At the MACE-MPA-0 (machine-learned potential) level, MgCo5Ga4 [P4/mmm] shows a formation energy from the elements of -0.23 eV per atom.
At the r2SCAN+rVV10 level, C1 F2 Sc2 [No. 164] (remark: doubtful: it includes the strain energy of another functional's geometry) shows a formation energy from the elements of -2.75 eV per atom.
At the DFT-PBEsol level, Mg1 N4 W2 Zn1 [No. 44] shows a formation energy from the elements of -0.76 eV per atom.
According to DFT-r2SCAN, palmierite-type Sr3V2O8 has a formation energy from the elements of -3.16 eV per atom.
At the DFT-HSE06 level, Ge2 N1 Y4 [No. 139] (remark: doubtful: it includes the strain energy of another functional's geometry) shows a formation energy from the elements of -1.13 eV per atom.
According to DFT-PBEsol, YNbIr2Sb2 [Pmn21] has a formation energy from the elements of -0.75 eV per atom.
At the PET-MAD-S 1.6 (machine-learned potential) level, Br3 F1 Fr6 H2 [No. 8] shows a formation energy from the elements of -1.44 eV per atom.
At the DFT-PBEsol level, Ir2 Mo1 [No. 63] shows a formation energy from the elements of -0.35 eV per atom.
At the DFT-HSE06 level, NbC2 [P63/mmc] shows a formation energy from the elements of 0.77 eV per atom.
At the DFT-r2SCAN level, Ba3 S2 Se2 Sr3 Te2 [No. 10] shows a formation energy from the elements of -2.23 eV per atom.
At the SevenNet-0 (machine-learned potential) level, F12 Pb1 Pt2 Sr1 [No. 166] shows a formation energy from the elements of -2.02 eV per atom.
At the DFT-PBEsol level, Ge1 Hf1 Nb2 [No. 63] shows a formation energy from the elements of -0.48 eV per atom.
At the DFT-r2SCAN level, Cu1 Pt4 Rh1 Ti6 [No. 139] shows a formation energy from the elements of -0.78 eV per atom.
At the MACE-MPA-0+D3(BJ) (machine-learned potential) level, As4 Ga1 In4 Sb1 [No. 8] shows a formation energy from the elements of -0.16 eV per atom.
According to r2SCAN+D3(BJ)-ATM, SrPt2Ge [P63/mmc] has a formation energy from the elements of -0.77 eV per atom.
According to DFT-HSE06, Al5 Mn2 Sc1 [No. 139] (remark: doubtful: it includes the strain energy of another functional's geometry) has a formation energy from the elements of -0.30 eV per atom.
At the PET-OMat-S (machine-learned potential) level, Fe3Al5 [P4/mmm] shows a formation energy from the elements of -0.36 eV per atom.
At the PET-MAD-S 1.6 (machine-learned potential) level, Nb4 Ta2 Ti3 [No. 69] shows a formation energy from the elements of 0.05 eV per atom.
According to MACE-MPA-0 (machine-learned potential), Br2 K3 Na1 O1 [No. 107] has a formation energy from the elements of -1.54 eV per atom.
At the DFT (LDA) level, In2 Rh2 Sn1 [No. 127] (remark: doubtful: it includes the strain energy of another functional's geometry) shows a formation energy from the elements of -0.28 eV per atom.
At the DFT-PBEsol level, Ni3 Si4 [No. 12] shows a formation energy from the elements of -0.49 eV per atom.
According to PET-MAD-S 1.6 (machine-learned potential), As2 Ca2 Ra1 [No. 164] has a formation energy from the elements of -1.36 eV per atom.
According to PET-OMAD-S+D3(BJ) (machine-learned potential), a sheet of YAsS4 [P-1] (1 layer) has a formation energy from the elements of -0.89 eV per atom.
At the DFT-r2SCAN level, Ge4 Si1 Sn1 [No. 8] shows a formation energy from the elements of 0.05 eV per atom.